[LDA (VWN)] hexagonal LuHAt2 (P63/mmc, #194), at p = 1 GPa: calculated band gap = 2.16 eV
[SevenNet-l3i5 (machine-learned potential)] cubic Mg3GaO (Pm-3m, #221) (remark: without LO-TO splitting): highest-frequency Γ mode without LO–TO splitting = 462 cm-1
[DFT-PBEsol] In3GaAs3Sb (Pm): compression modulus = 53 GPa
[DFT-r2SCAN] HfZrN2O (I4mm), at 6 GPa: minimum optical phonon frequency ω_min at the Γ point (imaginary modes negative) = 146.2 cm-1
[DFT-r2SCAN] monoclinic Sr2MnPbTe4 (P2/m, #10): atomic volume = 33.9 Å³/atom
[HSEsol+SOC] orthorhombic Cs2Li4PSb (Pmm2, #25): minimum optical phonon frequency ω_min at the Γ point (imaginary modes negative) = 28.69 cm-1
[MACE-MPA-0 (machine-learned potential)] orthorhombic Ba3Ca4O7 (Immm, #71): atomic volume = 17.7 Å³/atom
[DFT-PBEsol] hexagonal Cd2MnO3 (P63mc, #186) (remark: not the ground state): average DOS within approximately ±0.4 eV of the Fermi level = 0.149 states/eV per atom, spin polarization ratio near the Fermi energy = 65.67 %, Voigt–Reuss–Hill shear modulus = 17.38 GPa, E_Hill = 49.47 GPa, elastic tensor component C11 = 130.0 GPa, elastic tensor component C12 = 96.80 GPa
[DFT-HSE06] tetragonal ScPt2Zn (I4/mmm, #139), [100] axis strained by -2.25%, remaining dimensions unchanged (remark: without LO-TO splitting): highest-frequency Γ mode without LO–TO splitting = 284 cm-1
[MACE-MPA-0 (machine-learned potential)] cubic AlNbO4 (aluminum niobate) (F-43m, #216) (remark: without LO-TO splitting): highest-frequency Γ mode without LO–TO splitting = 939 cm-1
[DFT-HSE06] TaNb4Mo (Cmmm): atomic volume = 17.4 Å³/atom
[HISS] monoclinic CaCdZnTe2Se (C2, #5): calculated band gap = 2.32 eV
[DFT-PBEsol] orthorhombic TaWTi (Amm2, #38): minimum optical phonon frequency ω_min at the Γ point (imaginary modes negative) = 97.51 cm-1, electron-phonon coupling parameter = 0.703, mean free path of electrons at 300 K = 3.503 nm
[DFT-r2SCAN] HfTa2N (P4/nmm): average DOS within approximately ±0.2 eV of the Fermi level = 0.613 states/eV per atom
[PBE0] trigonal GaB2NAs2 (P3m1, #156), at p = 3 GPa: calculated band gap = 1.65 eV
[optB88-vdW] rhombohedral AlSiTe (R-3m, #166): E_f = -0.30 eV atom⁻¹